DFT results

According to r2SCAN+rVV10, Ba2SnAs2 in P4/mbm has a number of electrons in occupied 5p states per Ba atom of 6.0, a barycentre of the filled part of the Ba 5p band referenced to the Fermi energy of -13.99 eV, a number of electrons in occupied 5s states per Sn atom of 1.8, a barycentre of the filled part of the Sn 5s band referenced to the Fermi energy of -6.85 eV, a number of electrons in occupied 5p states per Sn atom of 2.9 and a barycentre of the filled part of the Sn 5p band referenced to the Fermi energy of -2.13 eV. At the r²SCAN level, Ni₃AuZn₂ in P4/mmm shows a number of electrons in occupied 3d states per Ni atom of 9.0, a barycentre of the filled part of the Ni 3d band referenced to the Fermi energy of -1.55 eV, a number of electrons in occupied 5d states per Au atom of 9.7, a barycentre of the filled part of the Au 5d band referenced to the Fermi energy of -4.73 eV, a number of electrons in occupied 3d states per Zn atom of 10 and a barycentre of the filled part of the Zn 3d band referenced to the Fermi energy of -7.38 eV. At the r2SCAN+rVV10 level, Sr2CaSnS4 in P2/m shows a number of electrons in occupied 5s states per Sn atom of 1.9, an occupied Sn 5s band centre relative to the VBM of -5.08 eV, a number of electrons in occupied 5p states per Sn atom of 1.6, a number of electrons in occupied 3p states per S atom of 5.2 and an occupied S 3p band centre relative to the VBM of -2.44 eV. At the r2SCAN+rVV10 level, C28H12F2I2N4S12 in P-1 shows a number of electrons in occupied 2p states per C atom of 2.5, a barycentre of the filled part of the C 2p band referenced to the Fermi energy of -6.24 eV, a number of electrons in occupied 1s states per H atom of 0.6, a barycentre of the filled part of the H 1s band referenced to the Fermi energy of -6.87 eV, a number of electrons in occupied 2p states per N atom of 3.5 and a barycentre of the filled part of the N 2p band referenced to the Fermi energy of -4.67 eV. At the r²SCAN level, Sr₃Au in Pnma shows a number of electrons in occupied 5d states per Au atom of 9.9 and a barycentre of the filled part of the Au 5d band referenced to the Fermi energy of -4.71 eV. At the r²SCAN level, La₃Ni₂Au₄ in C2/m shows a number of electrons in occupied 5d states per La atom of 2.2, a barycentre of the filled part of the La 5d band referenced to the Fermi energy of -2.70 eV, a number of electrons in occupied 4f states per La atom of 0.2, a barycentre of the filled part of the La 4f band referenced to the Fermi energy of -2.23 eV, a number of electrons in occupied 3d states per Ni atom of 8.9 and a barycentre of the filled part of the Ni 3d band referenced to the Fermi energy of -1.30 eV. At the r²SCAN level, Na₂CaMgF₆ in P2₁/c shows a number of electrons in occupied 2p states per F atom of 5.8 and an occupied F 2p band centre relative to the VBM of -0.88 eV. At the r²SCAN level, U₂Ni₃PtSi₄ in P4̄m2 shows a number of electrons in occupied 6d states per U atom of 3.0, a barycentre of the filled part of the U 6d band referenced to the Fermi energy of -3.45 eV, a number of electrons in occupied 5f states per U atom of 2.9, a barycentre of the filled part of the U 5f band referenced to the Fermi energy of -0.77 eV, a number of electrons in occupied 3d states per Ni atom of 8.8 and a barycentre of the filled part of the Ni 3d band referenced to the Fermi energy of -2.52 eV. At the r²SCAN level, Rb₃YAc₂O₆ in C2/m shows a number of electrons in occupied 5f states per Ac atom of 0.5, an occupied Ac 5f band centre relative to the VBM of -1.03 eV, a number of electrons in occupied 2p states per O atom of 5.0 and an occupied O 2p band centre relative to the VBM of -1.03 eV. At the r²SCAN level, LaYMg2 in P4/mmm shows a number of electrons in occupied 5d states per La atom of 2.8, a barycentre of the filled part of the La 5d band referenced to the Fermi energy of -1.08 eV, a number of electrons in occupied 4f states per La atom of 0.1, a barycentre of the filled part of the La 4f band referenced to the Fermi energy of -0.61 eV, a number of electrons in occupied 4d states per Y atom of 2.5 and a barycentre of the filled part of the Y 4d band referenced to the Fermi energy of -1.05 eV. According to r²SCAN, Y₄UAs₅ in I4/m has a number of electrons in occupied 4d states per Y atom of 1.9, a number of electrons in occupied 6d states per U atom of 2.5, a number of electrons in occupied 5f states per U atom of 2.9, a barycentre of the filled part of the U 5f band referenced to the Fermi energy of -0.73 eV, a number of electrons in occupied 4s states per As atom of 1.5 and a barycentre of the filled part of the As 4s band referenced to the Fermi energy of -10.73 eV. At the r²SCAN level, Sr3Au8In3 in C2/m shows a number of electrons in occupied 5d states per Au atom of 9.7, a barycentre of the filled part of the Au 5d band referenced to the Fermi energy of -4.63 eV, a number of electrons in occupied 5s states per In atom of 1.4, a barycentre of the filled part of the In 5s band referenced to the Fermi energy of -5.78 eV, a number of electrons in occupied 5p states per In atom of 2.5 and a barycentre of the filled part of the In 5p band referenced to the Fermi energy of -3.09 eV. According to r²SCAN, HfZr₂FeCu₂Al₃ in Amm2 has a number of electrons in occupied 3d states per Cu atom of 9.6, a barycentre of the filled part of the Cu 3d band referenced to the Fermi energy of -3.60 eV, a number of electrons in occupied 3p states per Al atom of 2.5 and a barycentre of the filled part of the Al 3p band referenced to the Fermi energy of -2.94 eV. According to r²SCAN, La₂Sc₂Mg₁₅ in R3̄m has a number of electrons in occupied 5d states per La atom of 2.9, a barycentre of the filled part of the La 5d band referenced to the Fermi energy of -1.17 eV, a number of electrons in occupied 4f states per La atom of 0.1, a barycentre of the filled part of the La 4f band referenced to the Fermi energy of -0.73 eV, a number of electrons in occupied 3d states per Sc atom of 2.0 and a barycentre of the filled part of the Sc 3d band referenced to the Fermi energy of -0.93 eV. At the r2SCAN+rVV10 level, TiF4 in Pnma shows a number of electrons in occupied 3d states per Ti atom of 1.7, an occupied Ti 3d band centre relative to the VBM of -2.59 eV, a number of electrons in occupied 2p states per F atom of 5.5 and an occupied F 2p band centre relative to the VBM of -1.58 eV. At the r²SCAN level, Zr₆MoIn₅ in P2/m shows a number of electrons in occupied 5p states per In atom of 2.3 and a barycentre of the filled part of the In 5p band referenced to the Fermi energy of -2.55 eV. At the r²SCAN level, Bi₂CmO₄At in P4/mmm shows a number of electrons in occupied 5f states per curium atom of 7.1, an occupied Cm 5f band center relative to the VBM of -1.22 eV, a number of electrons in occupied 2p states per O atom of 4.9, an occupied O 2p band centre relative to the VBM of -3.27 eV, a number of electrons in occupied 6p states per At atom of 5.4 and an occupied At 6p band centre relative to the VBM of -1.75 eV. According to r²SCAN, BiGaF₆ in R3̄ has a number of electrons in occupied 4p states per Ga atom of 0.6, an occupied Ga 4p band centre relative to the VBM of -3.88 eV, a number of electrons in occupied 2p states per F atom of 5.6 and an occupied F 2p band centre relative to the VBM of -2.51 eV. At the r²SCAN level, ScPdAs in P6̄2m shows a number of electrons in occupied 4p states per As atom of 4.0 and a barycentre of the filled part of the As 4p band referenced to the Fermi energy of -4.13 eV. At the r²SCAN level, TiTaWRu in P4mm shows a number of electrons in occupied 4d states per Ru atom of 7.3 and a barycentre of the filled part of the Ru 4d band referenced to the Fermi energy of -2.88 eV. At the r²SCAN level, NbGa₂Al in I4̄m2 shows a number of electrons in occupied 4d states per Nb atom of 4.7, a barycentre of the filled part of the Nb 4d band referenced to the Fermi energy of -2.53 eV, a number of electrons in occupied 4s states per Ga atom of 1.0, a barycentre of the filled part of the Ga 4s band referenced to the Fermi energy of -7.02 eV, a number of electrons in occupied 4p states per Ga atom of 2.0 and a barycentre of the filled part of the Ga 4p band referenced to the Fermi energy of -4.22 eV. According to r²SCAN, ScNi₃CuB in P6/mmm has a number of electrons in occupied 2p states per B atom of 2.8 and a barycentre of the filled part of the B 2p band referenced to the Fermi energy of -4.73 eV. According to r2SCAN+rVV10, La₂AsSe in I4₁/amd has a number of electrons in occupied 5d states per La atom of 2.0, a number of electrons in occupied 4f states per La atom of 0.2, a barycentre of the filled part of the La 4f band referenced to the Fermi energy of -2.34 eV, a number of electrons in occupied 4s states per As atom of 1.5, a barycentre of the filled part of the As 4s band referenced to the Fermi energy of -10.58 eV and a number of electrons in occupied 4p states per As atom of 3.8. At the r2SCAN+U level, Sr₂NpPuO₆ in P2₁/c shows a number of electrons in occupied 5f states per Pu atom of 4.8, an occupied Pu 5f band centre relative to the VBM of -1.82 eV, a number of electrons in occupied 2p states per O atom of 4.9 and an occupied O 2p band centre relative to the VBM of -3.21 eV.